Computed values

| crystal | space group | case | functional | result |
|---|---|---|---|---|
| AsPd$_{14}$Zn | Amm2, No. 38 | silver replacing palladium (Ag$_{\mathrm{Pd}}$) (site 1 of 7), 1-in-28 replacement | r2SCAN+SOC | density of states within about 0.4 eV of the Fermi level 0.981 states/eV per atom |
| Au$_2$Ni$_7$ | P$\bar{3}$1m, No. 162 | iron replacing nickel (Fe$_{\mathrm{Ni}}$) (next to 6 Au and 6 Ni), 1-in-21 replacement | GGA-PBEsol | density of states within about 0.4 eV of the Fermi level 1.397 states/eV per atom; spin polarisation near the Fermi level -63.59 %; net spin moment of the cell 14.51 μB; largest spin moment on one atom 2.942 μB |